Calculated properties

We ran PET-MAD-S 1.6 (machine-learned potential) on a (100)-oriented Ru2AlP surface [Cmcm] (4.6 Å thick film) and found that its surface energy γ is 2.32 J/m².

We ran PET-MAD-S 1.6 (machine-learned potential) on the (100) surface of CaMg2Cu2 [I4/mmm] (4.2 Å film) and found that its surface energy γ is 0.90 J/m².